Simulation summary

Crystal & Symmetry & Case & Method & Remark & Result \\
\hline
YTeBr & Pmmn & - & HSE06 & - & calculated minimum vertical gap between the valence and conduction bands 2.17 eV \\
MgMn$_{2}$Sb$_{2}$ & P$\bar{3}$m1 & - & r2SCAN+rVV10 & - & maximum local moment m$_{max}$ 4.17 μB; spontaneous magnetization 0.00 T; energy by which FM order is favored over the best competing order -243.6 meV per magnetic atom \\
Y$_{2}$MgSn & Fm$\bar{3}$m & wavelength: 633, thickness: 10 & PBEsol & - & lowest of the three principal plasma energies 3.67 eV; reflectance R at λ = 633 nm 51 %; −ε$_{1}$/ε$_{2}$ at 633 nm 0.00; L* 78; a* (redness/greenness) 0.00; CIELAB yellow-blue coordinate b* -2 \\
KNa$_{2}$B$_{3}$O$_{6}$ & C2/c & - & r2SCAN & - & ion-clamped dielectric constant 2.36; lowest optic-mode frequency ω$_{opt}$,min 72 cm^-1; highest Γ-point phonon frequency including LO–TO splitting 1564 cm^-1; polar coupling factor 1/ε(∞) − 1/ε(0) 0.296 \\
ordered Ba$_{2}$Hg$_{0.5}$Zn$_{0.5}$As$_{2}$ & I222 & - & r2SCAN+rVV10 & - & theoretical density 5.88 g cm⁻³; energy above the convex hull of competing phases 33 meV/atom; E$_{coh}$ 3.46 eV atom⁻¹ \\
Ca$_{3}$PN & Pm$\bar{3}$m & - & HSE06 & - & electron complexity factor (HSE06) 2.2; m*$_{DOS}$,e (HSE06) 0.64 mₑ; smallest principal electron effective mass (HSE06) 0.38 mₑ; HSE06 conduction-band effective mass in the heavy-mass direction 0.38 mₑ; minimum same-k energy spacing from the lowest conduction band to the next near the conduction band minimum in HSE06 0.00 eV; assured HSE06 conduction-band complexity factor 2.2 \\
CaCu4Sn2 & I4/mcm & - & r2SCAN, for the best-conducting or the mean polarisation & above a zero of ε1 at 1.49 eV that is too damped to count & ħω_p of the lowest plasmon (most conductive polarisation or polarisation average) 13.40 eV \\
Hg$_{3}$ZrTe$_{2}$Br$_{6}$ & R$\bar{3}$m & - & r2SCAN+rVV10 with independent particles and HSE06's gap & - & IPA optical dielectric constant 5.38; V-number 9.9; spread in the absorption edge across light polarizations 0.06 eV; linear absorption coefficient at a wavelength of 589 nm 0.00 per μm \\